{"compound": "trigonal Rh3ZnGa2", "space_group": "P-3m1", "method": "r2SCAN meta-GGA", "color coordinate L*": 75, "CIELAB red-green coordinate a*": -1, "b* (CIELAB color)": 1, "CIELAB chroma": 1}
{"compound": "tetragonal Pd9AgSb2", "space_group": "P4/mmm", "method": "r2SCAN meta-GGA", "DOS at the Fermi level [per eV per atom]": 0.48}
{"compound": "Ti3Mn", "space_group": "P4/mmm", "method": "r2SCAN meta-GGA", "calculated VBM–CBM gap [eV]": 0.00}
{"compound": "SbOCl", "space_group": "C2/m", "method": "HSE06 hybrid DFT", "calculated VBM–CBM gap [eV]": 3.94}
{"compound": "monoclinic Sr5AuP", "space_group": "P21/m", "method": "r2SCAN meta-GGA", "DOS at E_F with SOC [per eV per atom]": 0.47}
{"compound": "tetragonal Hf4Cr4Si7", "space_group": "I4/mmm", "method": "r2SCAN meta-GGA", "average volume per atom [Å^3/atom]": 14.9}
{"compound": "trigonal LaFeIrO6", "space_group": "P312", "method": "r2SCAN+U shifted to the HSE06 gap", "n_⊥c (λ = 589 nm)": 2.55, "RI at 589 nm (along c)": 3.33}
{"compound": "tetragonal YScPd6", "space_group": "P4/mmm", "method": "r2SCAN meta-GGA", "average QTAIM atomic volume of Y [Å^3]": 13.1, "average QTAIM atomic volume of Sc [Å^3]": 10.0, "average QTAIM atomic volume of Pd [Å^3]": 18.1}
{"compound": "SrRh2Sb2", "space_group": "I4/mmm", "method": "r2SCAN meta-GGA", "Sr-4d N(E_F) per eV per Sr atom": 0.43, "Rh-4d N(E_F) per eV per Rh atom": 0.87, "Sb-5s N(E_F) per eV per Sb atom": 0.037, "Sb-5p N(E_F) per eV per Sb atom": 0.37}
{"compound": "tetragonal RhZnAl4", "space_group": "I41/amd", "method": "r2SCAN meta-GGA", "calculated VBM–CBM gap [eV]": 0.00}
{"compound": "Cd2Os(CN)6", "space_group": "P-31m", "method": "r2SCAN shifted to the HSE06 gap", "direct optical absorption onset E_onset at 1 μm⁻¹ [eV]": 3.76, "calculated absorption onset relative to the band gap [eV]": 0.03, "direct optical absorption onset E_onset at 10 μm⁻¹ [eV]": 4.24, "direct optical absorption coefficient α at λ = 589 nm [per μm]": 0.00, "limiting efficiency of a 0.5-micrometre-thick solar cell based on the direct absorption spectrum [%]": 0.4}
{"compound": "triclinic C12H8CdN2O3S2", "space_group": "P-1", "method": "r2SCAN+rVV10 shifted to the HSE06 gap", "refractive index n for 589 nm light polarised nearly normal to the b–c plane": 1.73, "real part of the refractive index at 589 nm with the electric field 30° off the b axis": 2.04, "refractive index at 589 nm at 15° to the c axis": 2.28}
{"compound": "trigonal RbScPuCl6", "space_group": "P-31c", "method": "r2SCAN+U", "calculated smallest direct gap [eV]": 0.34, "calculated band gap including spin-orbit coupling [eV]": 0.30}
{"compound": "triclinic KAlH4P4O14", "space_group": "P-1", "method": "r2SCAN+rVV10", "average QTAIM atomic volume of K [Å^3]": 19.7, "average QTAIM atomic volume of Al [Å^3]": 3.1, "average QTAIM atomic volume of H [Å^3]": 1.2, "average QTAIM atomic volume of P [Å^3]": 2.8, "average QTAIM atomic volume of O [Å^3]": 15.7}
{"compound": "monoclinic AgInAl4Se8", "space_group": "C2", "method": "r2SCAN+rVV10", "electron effective mass along a direction 5° from [001] [mₑ]": 0.19, "electron effective mass at 5° from the normal to the bc plane [mₑ]": 0.23, "electron effective mass along b [mₑ]": 0.36}
{"compound": "Nb6WSn", "space_group": "Pm-3", "method": "r2SCAN meta-GGA", "reflectivity at 450 nm [%]": 59, "reflectivity at 550 nm [%]": 60, "reflectivity at 633 nm [%]": 62, "reflectivity at 650 nm [%]": 63}